crystal & case & theory & remark & result \\
\hline
bare TiSi$_{2}$(001) in the C54 phase & MoCl5 adsorbed, 1.57 nm² cell & r2SCAN+rVV10 & the slab has a lower form & change in the cell's dipole moment on adsorption (positive if its positive end points outward) -1.19 e Å; change in work function on adsorption 1.34 eV; zero-point correction to the adsorption energy 0.04 eV; harmonic entropy of adsorption (250 °C, 1 bar) -213 J/(mol K) \\
bare TiN(100) slab & methanethiol adsorbed, 1.16 nm² cell & r2SCAN+rVV10 & - & change in the cell's dipole moment on adsorption (positive if its positive end points outward) 0.22 e Å; change in work function on adsorption -0.36 eV; zero-point correction to the adsorption energy 0.04 eV; harmonic entropy of adsorption (250 °C, 1 bar) -149 J/(mol K) \\
bare W(110) slab & phenylphosphonic acid adsorbed, 1.13 nm² cell & r2SCAN+rVV10 & - & change in the cell's dipole moment on adsorption (positive if its positive end points outward) 0.72 e Å; change in work function on adsorption -1.16 eV; zero-point correction to the adsorption energy -0.13 eV; harmonic entropy of adsorption (250 °C, 1 bar) -236 J/(mol K) \\
F/NH-terminated amorphous Si$_{3}$N$_{4}$ (4.3 F nm⁻², 4.3 NH nm⁻²) & MoCl5 adsorbed, 1.16 nm² cell & r2SCAN+rVV10 & one patch of a glass that a learned potential made; the slab has a lower form & change in the cell's dipole moment on adsorption (positive if its positive end points outward) -0.55 e Å; zero-point correction to the adsorption energy 0.04 eV; harmonic entropy of adsorption (250 °C, 1 bar) -185 J/(mol K) \\
methylated amorphous SiO2 (a model of SiOCH), with 2.8 Si-CH3 and 1.4 OH per nm² & butanethiol adsorbed, 1.45 nm² cell & r2SCAN+rVV10 & one patch of a glass that a learned potential made; the slab may have a lower form & change in the cell's dipole moment on adsorption (positive if its positive end points outward) 0.01 e Å; zero-point correction to the adsorption energy 0.04 eV; harmonic entropy of adsorption (250 °C, 1 bar) -168 J/(mol K) \\
bare Cu(111) slab & butyltrihydroxysilane adsorbed, 0.88 nm² cell & r2SCAN+rVV10 & crowded by its periodic images & change in the cell's dipole moment on adsorption (positive if its positive end points outward) 0.38 e Å; change in work function on adsorption -0.77 eV; zero-point correction to the adsorption energy -0.03 eV; harmonic entropy of adsorption (250 °C, 1 bar) -192 J/(mol K) \\
bare Ru(0001) slab & H2 adsorbed on a full inhibitor layer of trimethoxy(propyl)silane (bound by Si(nPr)(OMe)3 → SiC6H15O3* + ½ H2; 1.9 per nm²), 1.57 nm² cell & r2SCAN+rVV10 & the adsorbed molecule has a nearly broken bond; the reference surface relaxed to a lower form & change in the cell's dipole moment on adsorption (positive if its positive end points outward) 0.02 e Å; change in work function on adsorption -0.02 eV; zero-point correction to the adsorption energy 0.10 eV; harmonic entropy of adsorption (250 °C, 1 bar) -117 J/(mol K) \\
amorphous Al$_{2}$O$_{3}$ with 7.2 OH/nm² & benzenethiol adsorbed, 1.11 nm² cell & r2SCAN+rVV10 & one patch of a glass that a learned potential made; the slab has a lower form & change in the cell's dipole moment on adsorption (positive if its positive end points outward) 0.26 e Å; zero-point correction to the adsorption energy 0.05 eV; harmonic entropy of adsorption (250 °C, 1 bar) -180 J/(mol K) \\
bare Mo(110) & H2 adsorbed on a full inhibitor layer of chlorotrimethylsilane (bound by SiMe3Cl → SiC3H9* + Cl*; 2.0 per nm²), 1.54 nm² cell & r2SCAN+rVV10 & - & change in the cell's dipole moment on adsorption (positive if its positive end points outward) 0.00 e Å; change in work function on adsorption -0.01 eV; zero-point correction to the adsorption energy 0.06 eV; harmonic entropy of adsorption (250 °C, 1 bar) -80 J/(mol K) \\
amorphous TiO2 with 4.1 OH per nm² & bis(cyclopentadienyl)dihydridomolybdenum adsorbed, 1.46 nm² cell & r2SCAN+rVV10 & one patch of a glass that a learned potential made & change in the cell's dipole moment on adsorption (positive if its positive end points outward) 0.53 e Å; zero-point correction to the adsorption energy 0.04 eV; harmonic entropy of adsorption (250 °C, 1 bar) -178 J/(mol K) \\
amorphous HfO$_{2}$ with 6.7 OH/nm² & BCl3 adsorbed, 1.19 nm² cell & r2SCAN+rVV10 & includes a surface proton's move; one patch of a glass that a learned potential made & change in the cell's dipole moment on adsorption (positive if its positive end points outward) -0.44 e Å; zero-point correction to the adsorption energy 0.03 eV; harmonic entropy of adsorption (250 °C, 1 bar) -177 J/(mol K) \\
germanium (100) surface, 2×1 dimer reconstruction, with one hydrogen atom on each dimer atom & PCl3 adsorbed, 1.28 nm² cell & r2SCAN+rVV10 & - & change in the cell's dipole moment on adsorption (positive if its positive end points outward) 0.03 e Å; zero-point correction to the adsorption energy 0.01 eV; harmonic entropy of adsorption (250 °C, 1 bar) -154 J/(mol K) \\